Calculated properties

At the r2SCAN meta-GGA level, Sc6Ti10C15 in Im-3m shows a volume of 11.3 Å³ per atom.

According to r²SCANh, langasite-type TaGa3Ca3Si2O14 has a magnetic moment of 0.00 μB per atom.

According to HSE06 hybrid DFT, MgLiOF in P4/nmm, no. 129 has a calculated least direct gap of 7.15 eV.

At the r²SCAN+rVV10 level, TaGaF6 in P2/c, no. 13 shows a formation energy of -3.07 eV per atom.